Calculated properties

According to HSE06 hybrid DFT, a substitutional titanium impurity at the tantalum site (next to 8 Mo and 6 Ta) in Ta3Mo5 in I4mm (1 of 12 replaced) has a substitution energy of 0.25 eV.
At the PET-OMat-S (machine-learned potential) level, Nb2S in C2/m shows a volume of 17.9 Å³/atom.
At the r2SCAN meta-GGA level, a substitutional zinc impurity at the thallium site (next to 3 F and 3 O) in Tl3TeO3F3 in R3 (1 of 9 replaced) shows a net spin moment of the cell of 1 μB and a largest spin moment on one atom of 0.228 μB.
According to r2SCAN+SOC, neutral antisite zirconium on the hafnium sublattice in HfZr2MoC4 in R3m (32-atom supercell) (remark: doubtful: the cells may differ in a second way, such as a distortion that only some of them made, so their differences needn't come from the stated change) has a density of states within about 0.4 eV of the Fermi level of 0.242 states/eV per atom.
At the HSE06 hybrid DFT level, a neutral aluminum vacancy (site 2 of 2) in Ga4Al2N3P3 in P2 (24-atom supercell) shows a computed widest gap near the Fermi level of 0.582 eV and a computed gap between filled and empty levels of 0.000 eV.
At the TM level, the (001) face of CoNiSi in Pnma (film 3.5 angstroms in thickness) shows a density of states within about 0.2 eV of the Fermi level of 1.005 states/eV per atom, a spin polarisation near the Fermi level of -69.11 % and a largest spin moment on one atom of 0.872 μB.
According to r2SCAN meta-GGA, Cu2GaBSe4 in Ama2 has a density of states within about 0.4 eV of the Fermi level of 0.076 states/eV per atom.
According to HSE12s, a film with its surfaces parallel to the (101) planes of Zr2Ge (about 10 Å thick, with silicon in place of the outermost germanium) has a computed band gap of 0.00 eV.
According to HSE06 hybrid DFT, a neutral silicon vacancy (site 4 of 5) in Nb5Mo5Si6 in P1 (32-atom supercell) has a density of states within about 0.4 eV of the Fermi level of 0.443 states/eV per atom.
According to HSE06 hybrid DFT, a neutral molybdenum vacancy (next to 3 C and 3 N) in NbMo3C2N2 in P-6m2 (relative to the pure elements, supercell of 32 atoms) (remark: doubtful: it includes the strain energy of another functional's geometry) has a formation energy of 4.14 eV.
According to r2SCAN+rVV10, Ga substituting for Sn in Ca2SnO4 in Pbam (1 in 8) has a net spin moment of the cell of 1 μB and a largest spin moment on one atom of 0.129 μB.
At the DFT (PBEsol) level, a neutral Ga-on-Zn antisite (site 1 of 3) in Ba2Zn4Ga3Ge in C222 (30-atom cell) shows a density of states within about 0.4 eV of the Fermi level of 0.411 states/eV per atom.
At the WC level, a neutral lanthanum vacancy (next to 10 La and 2 Mg) in MgLa7 in Fm-3m (32-atom supercell, Mg-rich conditions) (remark: doubtful: it includes the strain energy of another functional's geometry) shows a formation energy of 1.99 eV.
According to HSE12, ordered RbCl0.8I0.2 in C2/m has a computed smallest direct gap of 5.306 eV.
According to r2SCAN+SOC, the (110) face of YAu4 in C2/m (film 10.6 angstroms in thickness) has a work function of 4.75 eV.
According to MACE-MPA-0+D3(BJ) (machine-learned potential), a substitutional oxygen impurity at the nitrogen site (next to 1 Al and 3 Ga) in ordered Ga0.75Al0.25N in Pmm2 (1 of 16 replaced) has a substitution energy of -2.03 eV.